DFT results

crystal & symmetry & case & method & volume [Å³ per atom] \\
\hline
YTiF6 & Fm-3m & - & PET-OMat-S (machine-learned potential) & 18.1 \\
tetragonal Sc₂Te & I4/mmm & (001) biaxial strain, ε = +1.5% & HISS & 22.8 \\
tetragonal H₄Lu₂S₂Sr & I4/mmm & +1% axial strain in the [100] direction & DFT-PBEsol & 14.1 \\
tetragonal PSiTe₂Zr₂ & P-4m2 & - & r2SCAN+D3(BJ) & 22.4 \\
cubic FeGaHfIr & F-43m & - & revTPSS & 14.3 \\
monoclinic HfS₄Zr & P2/m & (001) biaxial strain, ε = -0.8% & rev-vdW-DF2 & 22.0 \\
rhombohedral FeW₃ & R-3m & - & DFT (r2SCAN) & 14.9 \\
rhombohedral Pb₄Se₂SnTe₃ & R3m & (0001) biaxial strain, ε = -4.5% & DFT-PBEsol & 29.6 \\
cubic CoIn & Pm-3m & - & AM05 & 14.6 \\
hexagonal SY₂ & P6₃mc & - & DFT-PBEsol & 25.1 \\
ε1-Cu3Ge & Pmmn & -0.75% biaxial strain in the (001) plane & DFT (r2SCAN) & 12.3 \\
orthorhombic Al₆CuTi & Cmmm & - & DFT (r2SCAN) & 15.5 \\
tetragonal diniobium carbide & P4₂/mnm & - & DFT-PBEsol & 14.0 \\
trigonal C₄HfNbSi₂ & P3m1 & - & DFT (r2SCAN) & 12.7 \\
TiOs2Si & Fm-3m & - & DFT-PBEsol & 13.4 \\
hexagonal CsLa₂O₄Rb & P-6m2 & - & vdW-DF-cx & 20.1 \\